DFT results

Formula  Space group  System  Method  Work function φ [eV]
Au₂Ag₃Zn₆(100) surface  C2/m  t_film = 6.2 Å  HSE  4.25
YTi₂Rh₂(100) surface  I4/mmm  t_film = 4.2 Å  HSE  3.82
Mg₃La₂Pd₂  -  (100) slab, roughly 14 angstroms thick, using the ordered phase's crystallographic axes  r²SCAN  2.93
Ti₂Au₂C(101̄1) surface  R3̄m  t_film = 5.2 Å  r2SCAN+SOC  3.89
delafossite RhPdO₂(101̄0) surface  -  t_film = 3.5 Å  MS-PBEl  5.12
ZrVTe₄  -  neutral Zr vacancy in a sheet, supercell of 36 atoms  GAM  4.99
CuAl5  P4/mmm  (101) surface, 13.6 Å film  PBEsol+D3  4.03
Y₂IrGa₃(101̄0) surface  P6₃/mmc  t_film = 4.7 Å  GGA-PBEsol  3.03
Sc₄Au₂CuGa(112̄0) surface  R3̄m  t_film = 4.7 Å  r²SCAN  3.75
Pt₂AuSn₆(101̄0) surface  P3̄1m  t_film = 11.5 Å  r²SCAN  4.35
MgTi₂Mo(110) surface  P4/mmm  t_film = 6.8 Å  optPBE-vdW  4.31
TeSe₂  -  P substitutional on Se in a sheet, 1 in every 24 substituted  HSE  5.58